First-principles data

Compound; Space group; Functional; Result
tetragonal Cl2 Cs2 F2 Hg1; I4/mmm; r2SCAN+rVV10; energy separation between the two highest valence bands 0.39 eV
tetragonal As3 Ge1 Pd4 Sr2; P-4m2; r²SCAN; "real permittivity ε′ at 633 nm -8.4; imaginary part of the relative permittivity at 633 nm 8.7"
triclinic As4 Os1 Si4; P1; r²SCAN; effective mass of electrons 0.45 m_0
C14H16O8S; P21; r2SCAN+rVV10; "per-atom electron population of the occupied S(3p) states 1.4; occupied S 3p band centre relative to the VBM -6.79 eV"
rhombohedral P1 Sc1 Te1 Zr1; R3m; r²SCAN; electronic density of states at the Fermi level N(E_F) 0.18 per eV per atom
monoclinic Ni4 Ti2 Zn3; C2/m; r²SCAN; ⟨ε_2^inter⟩ (800–2500 nm) 39
monoclinic Br4 Co1 K1 Rb1; P21/m; r2SCAN+U+rVV10; "per-atom electron population of the occupied Rb(4p) states 6.0; occupied Rb 4p band centre relative to the VBM -9.31 eV; per-atom electron population of the occupied K(3p) states 6.0; occupied K 3p band centre relative to the VBM -12.03 eV; per-atom electron population of the occupied Co(3d) states 7.3; occupied Co 3d band centre relative to the VBM -2.98 eV"
cubic Hf1 Sc1 Zn4; F-43m; r²SCAN; electronic density of states at the Fermi level N(E_F) 0.50 per eV per atom
trigonal Ba2 Cl1 F1 O1; P3m1; r2SCAN+rVV10; "magnitude of the Cl quadrupole coupling constant 1.20 MHz; highest ν_NQR(Cl) 0.599 MHz; fluorine electric field gradient (V_zz) -0.45 ×10²¹ V/m²; asymmetry parameter η of the F EFG tensor 0.00"
tetragonal Ga3 Ni4 Ti1; P4/mmm; r²SCAN; "L* 77; a* -3; CIELAB b* -2; chroma (C*_ab) 3"
trigonal F6 Ni1 Sn1 Zn1; P312; r2SCAN+U; bulk modulus K 79 GPa
rhombohedral Na3 O3 P1 Se1; R3c; r²SCAN; "formation energy relative to the convex hull 0.0 meV/atom; cohesive energy E_c 4.24 eV per atom; mass per unit volume 3.02 g/cm^3"
rhombohedral Cd1 Te2 Zn1; R3m; r2SCAN+rVV10; "average atomic basin volume of cadmium from Bader analysis 23.8 Å3; average atomic basin volume of zinc from Bader analysis 17.6 Å3; average atomic basin volume of tellurium from Bader analysis 41.9 Å3"
K6O3Cl; P21/m; r2SCAN+rVV10; formation energy from the elements -1.4 eV per atom
rhombohedral Br8 Co1 K3 Na3; R-3m; r2SCAN+U+rVV10; mean combined spin moment of each Co atom and the polarization it induces 3 Bohr magnetons
monoclinic Ni2 Y1 Zr1; P21/m; r²SCAN; formation energy from the elements -0.4 eV per atom